Calculated properties

formula, space group, theory, remark, heat of formation [eV/atom]
CaCu5-type SrCu5, -, PBEsol, -, -0.04
ScTaO4, Cmc21, rSCAN, doubtful: it includes the strain energy of another functional's geometry, -3.35
Ba2SrCaTi4O12, I4/mmm, PBE, -, -3.10
TaNb4N5, P-6m2, PBE, doubtful: it includes the strain energy of another functional's geometry, -1.16